First-principles data

Crystal & Case & Functional & Remark & Energy of the heaped or upright form less the flat-lying form [eV] \\
\hline
a 6-atom Ni cluster on Rh(111) & unreacted with the surface & RPBE & the same calculation in r2SCAN+rVV10 missed its lab check; the program warned about an electronic state & 0.87 \\